{"compound": "Rh3Ti2Mg", "space_group": "P4/mmm, no. 123", "system": "neutral v_Ti, simulation box of 24 atoms", "method": "HSE03", "electronic density of states near the Fermi level (within about 0.4 eV) [states/eV per atom]": 0.318}
{"compound": "Cu2AsO4", "space_group": "I4_1/amd, no. 141", "method": "r2SCAN+D3(BJ)", "electronic density of states near the Fermi level (within about 0.4 eV) [states/eV per atom]": 0.297, "spin polarization near E_F [%]": -99.01, "maximum site-projected spin moment [μ_B]": 0.391}
{"compound": "GaRuSc", "space_group": "P-62m, no. 189", "method": "DFT (LDA)", "electronic density of states near the Fermi level (within about 0.4 eV) [states/eV per atom]": 0.563}
{"compound": "HfTi3C2N2", "space_group": "Pmmm", "method": "vdW-DF-cx", "electronic density of states near the Fermi level (within about 0.4 eV) [states/eV per atom]": 0.301}
{"compound": "SnAl4Au3Y2", "space_group": "C222, no. 21", "system": "Hg_Al (site 1 of 3), 1 of 12 replaced", "method": "DFT-HSE06", "electronic density of states near the Fermi level (within about 0.4 eV) [states/eV per atom]": 0.293}
{"compound": "AlGa2Pt4Y", "space_group": "R-3m, no. 166", "system": "Si_Al, 1 of 4 replaced", "method": "rMS-RPBEl", "electronic density of states near the Fermi level (within about 0.4 eV) [states/eV per atom]": 0.279}
{"compound": "VRh6Ga", "space_group": "P4/mmm", "system": "neutral Rh vacancy (next to 8 Rh and 4 V), 32-atom cell", "method": "optB88-vdW", "electronic density of states near the Fermi level (within about 0.4 eV) [states/eV per atom]": 0.930}
{"compound": "GaZn3Ag4Ba2", "space_group": "P-4m2, no. 115", "method": "HSE12s", "electronic density of states near the Fermi level (within about 0.4 eV) [states/eV per atom]": 0.468}
{"compound": "Zr12HfMg3", "space_group": "P4/mmm, no. 123", "system": "neutral Mg_Zr (site 5 of 5), simulation box of 32 atoms", "method": "optB88-vdW", "electronic density of states near the Fermi level (within about 0.4 eV) [states/eV per atom]": 1.144}
{"compound": "gamma-AlTi", "method": "DFT (LDA)", "electronic density of states near the Fermi level (within about 0.4 eV) [states/eV per atom]": 0.895}
{"compound": "CrGa4", "space_group": "R-3m", "method": "DFT-PBEsol", "electronic density of states near the Fermi level (within about 0.4 eV) [states/eV per atom]": 0.256}
{"compound": "Ni2CaBaSi2", "space_group": "P4mm, no. 99", "method": "HSE03+SOC", "electronic density of states near the Fermi level (within about 0.4 eV) [states/eV per atom]": 0.582}